Computed values

Q: What does DFT (PBEsol) give for a neutral native sodium interstitial (Na(i)) in trigonal RhNa2F6 [No. 162] (27-atom simulation cell)?
A: The density of states within about 0.4 eV of the Fermi energy is 0.590 states/eV per atom, the spin polarization near the Fermi level is -40.23 %, the total spin magnetic moment of the cell is 2 μ_B and the maximum site-projected spin moment is 0.363 μ_B.

Task: estimate the DFT (PBEsol) result for Ga3Al2P4Sb [R3m].
Answer: elastic stiffness constant C44 37.07 GPa, isotropic Poisson ratio (VRH) 0.270, Vickers hardness (empirical model) 6.089 GPa, longitudinal wave velocity of the polycrystalline aggregate 5.746 km/s, S-wave velocity of the polycrystalline material 3.225 km/s and Debye temperature derived from elastic moduli 382.6 K

Task: estimate the r²SCAN+rVV10 result for an atomically thin sheet of rhombohedral ZrTl2Br6 [No. 148] (2L).
Answer: energy of cleavage 0.3 J/m^2

Q: What does HSE06 hybrid DFT give for the (010) surface of In2Ga2P3As [Cm] (8.1 Å film)?
A: The electron affinity is 3.5 eV.

Q: What does HSE12s give for a (11-20)-oriented surface of hexagonal Pt2SrSi [No. 180] (7.2 Å thin film) (remark: doubtful: it includes the strain energy of another functional's geometry)?
A: The surface formation energy is 1.4 J/m^2.

Task: estimate the DFT (PBEsol) result for a neutral palladium vacancy (VPd) (site 2 of 4) in monoclinic Zn2AgPd8 [No. 12] (33-atom supercell, elemental reference states).
Answer: E_form 1.3 eV

Q: What does DFT (PBEsol) give for the (100) surface of ErMn2Si2 [I4/mmm] (3.8 Å film)?
A: The magnetic moment per atom is 1.6 μB/atom.

Q: What does r²SCAN+rVV10 give for Ra2PbTeO6 [Fm-3m]?
A: The E_f is -2.1 eV per atom.